crystal, space group, functional, E_form [eV atom⁻¹]
TbNi(SO4)(OH)3, P212121, r²SCAN+U, -1.93
NaCaBeSi2O6F, P212121, r²SCAN, -3.15
ordered Hf0.5Ti0.5Ta7, Cmmm, r²SCAN, 0.05
MgRh6SiAs3, P-6m2, r²SCAN, -0.68
Ca3Pd4Si4, I-43m, r²SCAN, -0.74
MnAuSe4, P2/m, r²SCAN, -0.35
BaCaTa2O7, Immm, r²SCAN, -3.33
Ce5NiPb3, P63/mcm, r²SCAN, -0.58
Tl2ScF5, C2/c, r²SCAN, -3.11
PtSe2, Cmcm, r²SCAN, -0.34
K3PO3S, R3c, r²SCAN, -2.11
Cs3TlMg2I8, P-3m1, r²SCAN+rVV10, -1.35
ordered Sr0.5Ca0.5PuTe2, P2/m, r²SCAN+rVV10, -1.68
Sc6RuCu, I4/mmm, r²SCAN, -0.21
Zn3In5, Cmmm, r²SCAN, 0.12
Ti3PdAl2C, Fd-3m, r²SCAN, -0.81